DFT results

La3MoO6 [No. 148] was studied in DFT-r2SCAN (remark: not the ground state), where its net magnetic moment equals 0.30 μB per atom. Within DFT-r2SCAN, Sc3TiCu4 [No. 123] is found to have a net magnetic moment of 0.13 μB per atom. Within HSEsol, MnGa [P213] is found to have a net magnetic moment of 1.87 μB per atom. rhombohedral LaFeO3 was studied in WC, where its net magnetic moment equals 0.71 μB per atom. When LaFeO3 (orthorhombic perovskite, Pnma) is measured, the saturation moment per atom is 0.0088 μB (single crystal, in a saturating field, weak ferromagnetic moment of canted antiferromagnet). MnFeNi4Cu2N2 [I4/mmm] was studied in DFT-r2SCAN (remark: not the ground state), where its net magnetic moment equals 0.73 μB per atom. Within OFR2, TiTaO4 [No. 109] is found to have a net magnetic moment of 0.17 μB per atom. NaMoTl2F6 [No. 225] (biaxial ε_∥ = -1%, (111) plane) was studied in r2SCAN+rVV10, where its net magnetic moment equals 0.30 μB per atom. CoPt7 [Fm-3m] was studied in SOGGA (remark: doubtful), where its net magnetic moment equals 0.48 μB per atom.